DFT results

| formula | system | theory | remark | result |
|---|---|---|---|---|
| metal-insulator-metal stack of monoclinic (010) HfO2 with (001) TiN electrodes | Ti atom (bonded to 5 N at 2.05 to 2.13 Å and 1 O at 2.14 Å; bonded to the added O; 2.1 Å into the electrode from the electrode's outer plane) at interstitial O (2.3 Å into the electrode from the electrode's outer plane) in a stack | r2SCAN | one small model of the interface; the stack has a lower, rebuilt form; includes a wider rearrangement of the stack; atoms move off their sites | net atomic charge of Ti from Bader analysis of the ground state 1.83 e |
| bare anatase TiO2(101) | surface Ti atom (bonded to 5 O, and to F of the adsorbate; 0.7 Å below the adsorbate-free surface's top heavy atom; one of 2 alike) beside intact adsorbed MoF6, coverage 0.86 per nm² | r2SCAN on r2SCAN+rVV10 geometries | at best metastable, as a reacted form is lower | Bader atomic charge q(Ti) in the electronic ground state 2.30 e; Bader atomic charge q(Ti) in the core-hole final state, hole charge counted 2.11 e |
| bare TiN(100) surface | surface Ti atom (bonded to 5 N, and to Cl of the adsorbate; 0.1 Å below the adsorbate-free surface's top heavy atom; one of 2 alike) beside intact adsorbed SiCl2, at a coverage of 0.86/nm² | r2SCAN on r2SCAN+rVV10 geometries | - | Bader atomic charge q(Ti) in the electronic ground state 1.81 e; Bader atomic charge q(Ti) in the core-hole final state, hole charge counted 1.44 e |
| an extra Ti atom in amorphous Al2O3 | charge +1, mean over cells' lowest sites | r2SCAN | a learned potential made the glass; charge or spin leaves the guest in some cells | q_Bader(Ti) 1.71 e; total spin moment of the cell 1.5 Bohr magnetons |
| Al1 N1 | pair made of lithium incorporated on the aluminum sublattice and titanium incorporated on the aluminum sublattice, charge -1, atom: Ti with 4 N at 1.83 to 1.99 Å, part of the defect | r2SCAN | - | ground-state q_Bader(Ti) 1.99 e |
| baddeleyite-type HfO2 | pair made of barium incorporated on the hafnium sublattice and titanium incorporated on the hafnium sublattice, charge -2, atom: Ti with 6 O at 1.76 to 2.16 Å, part of the defect | r2SCAN | - | ground-state q_Bader(Ti) 2.29 e |
| metal-insulator-metal stack of monoclinic (010) ZrO2 with (001) TiN electrodes and an additional oxygen dose of 5.5 × 10¹⁴ atoms/cm² | Ti atom (bonded to 5 N at 2.07 to 2.16 Å; 2.2 Å from the defect's centre; 4.3 Å into the electrode from the electrode's other outer plane) at an N vacancy (4.3 Å into the electrode from the electrode's outer plane) in a stack | r2SCAN | one small model of the interface | net atomic charge of Ti from Bader analysis of the ground state 1.53 e |
| excess Ti atom in non-crystalline Si2N2O | q = +2, ensemble mean over amorphous models, lowest-energy site in each | r2SCAN | a learned potential made the glass; the guest binds to a flaw of the glass in some cells | q_Bader(Ti) 1.88 e; total spin moment of the cell 0.7 Bohr magnetons |